DFT results

BEEF-vdW gives LaLu2NO2 (space group P-3m1) an electronic density of states near the Fermi level (within about 0.2 eV) of 0.178 states/eV per atom.
DFT-HSE06 gives hexagonal Hf2SiB6 (space group P6/mmm) an electronic density of states near the Fermi level (within about 0.2 eV) of 0.159 states/eV per atom, a G_Hill of 170.8 GPa, a polycrystalline Young's modulus (Hill) of 398.5 GPa, an elastic stiffness constant C11 of 458.9 GPa, an elastic stiffness constant C12 of 131.0 GPa and an elastic stiffness constant C13 of 79.01 GPa.